DFT results

r2SCAN meta-GGA predicts that Ga10Pt2ScY (space group Pmmm) (remark: doubtful: it includes the strain energy of another functional's geometry) has a ΔHf of -0.57 eV atom⁻¹.

DFT (PBE) gives a two-dimensional structure of ordered InSe0.5S0.5 a ΔHf of -0.53 eV atom⁻¹.

r2SCAN meta-GGA gives CdSnO3 (space group R32) (remark: doubtful: it includes the strain energy of another functional's geometry) a ΔHf of -1.64 eV atom⁻¹.

TPSS predicts that ordered Sn0.5Si0.5O2 (space group P-421m) has a ΔHf of -2.18 eV atom⁻¹.

DFT (PBEsol) gives V3Ta2Si (space group P63/mmc) a ΔHf of -0.37 eV atom⁻¹.

AM05 predicts that gamma-MoC has a ΔHf of -0.21 eV atom⁻¹. In experiments on MoC (P-6m2), the formation enthalpy is -8.4 kJ/mol, or -0.0435 eV/atom (simple hexagonal, 298 K).

DFT (PBE) predicts that CdNi3Ge4O8 (space group Pm) (remark: not the ground state) has a ΔHf of -0.78 eV atom⁻¹.

r2SCAN meta-GGA gives PtNi3Pb2Si2 (space group Pm) (remark: doubtful: it includes the strain energy of another functional's geometry) a ΔHf of -0.23 eV atom⁻¹.

rev-vdW-DF2 gives SnZn3Se4 (space group P4/mmm) a ΔHf of -0.40 eV atom⁻¹.

DFT (PBEsol) predicts that MoZrO5 (space group Pm) has a ΔHf of -2.56 eV atom⁻¹.

r2SCAN meta-GGA gives Ti2Pb2P3Cl3 (space group P-6m2) a ΔHf of -0.74 eV atom⁻¹.

DFT (PBE) predicts that CoMgO2 (space group P3m1) (remark: not the ground state) has a ΔHf of -1.65 eV atom⁻¹.

DFT (PBEsol) predicts that Fe3Ni2 (space group I4/mmm) (remark: doubtful) has a ΔHf of 0.09 eV atom⁻¹.

DFT-LDA gives a two-dimensional structure of ordered TaTe1.5Se0.5 (remark: doubtful: it includes the strain energy of another functional's geometry) a ΔHf of -0.35 eV atom⁻¹.

PBE+U predicts that MnNa2Ge2O6 (space group Fdd2) has a ΔHf of -2.13 eV atom⁻¹.

DFT (PBE) predicts that ordered Sc0.5Al0.5N (space group I41/amd) has a ΔHf of -1.45 eV atom⁻¹.